Computed values

According to r²SCAN+U, CaMnTi2O6 [P42mc] has an averaged Ca self-IFC of 122 N/m, an averaged Mn self-IFC of 131 N/m, an averaged Ti self-IFC of 334 N/m and an averaged O self-IFC of 190 N/m. At the r²SCAN+U level, hexagonal CuFeO2 shows a frequency of the highest phonon mode of 728 cm^-1, a first moment of the normalized phonon density of states of 328 cm^-1, a Debye temp. (from avg. phonon frequency) of 629 K, a largest frequency gap in the phonon band structure of 65 cm^-1, a phonon zero-point energy EZP of 60.9 meV atom⁻¹ and a specific heat capacity at constant volume cV (T = 298 K) of 0.521 J g⁻¹ K⁻¹. According to DFT-r2SCAN, C49 TiGe2 has a relative increase in electrical resistivity with temperature at 300 K of 0.39 % per K, a 77 K resistivity of 2.9 μΩ·cm, an electrical resistivity ρ at 300 K of a 8 nm wire oriented along the most favourable of the three axes of 41 μΩ·cm, a 300 K current-weighted mean free path of conduction electrons of 10 nm, a Drude lifetime τD at T = 300 K of 20 fs and an electron thermal conductivity ke at 300 K (WF law) of 27 W/m-K. At the r²SCAN+rVV10 level, MnThTe3 [Cmcm] shows an average phonon frequency of the Mn atoms of 118 cm^-1, an average phonon frequency of the Th atoms of 88 cm^-1 and an average phonon frequency of the Te atoms of 103 cm^-1. At the HSE06 + SOC level, p-type transport in LiSr2NH2 [Pnma] (remark: The holes are so heavy that they may hop rather than move in bands, which the calculation assumes) shows a thermoelectric power at 300 K and a carrier density of 1e+18 cm⁻³ of 798 μV/K, a thermoelectric power at 300 K and a carrier density of 1e+19 cm⁻³ of 599 μV/K, a thermoelectric power at 300 K and a carrier density of 1e+20 cm⁻³ of 401 μV/K and a thermoelectric power at 300 K and a carrier density of 1e+21 cm⁻³ of 206 μV/K. At the r²SCAN+U level, Cs2CoSiO4 [Cmc21] shows a net magnetization of 0.00 μB/atom. At the r²SCAN+rVV10 level, Al2Se3 [Imm2] shows a frequency of the highest phonon mode of 449 cm^-1, a highest Γ-point LO phonon wavenumber of 445 cm^-1, a first moment of the normalized phonon density of states of 213 cm^-1, a Debye temp. (from avg. phonon frequency) of 408 K, a largest frequency gap in the phonon band structure of 75 cm^-1 and a phonon zero-point energy EZP of 39.5 meV atom⁻¹. According to DFT-r2SCAN, BiTa7O19 [P6322] (remark: signs depend on the cell's orientation) has a r41 Pockels coefficient of -1.12 pm/V.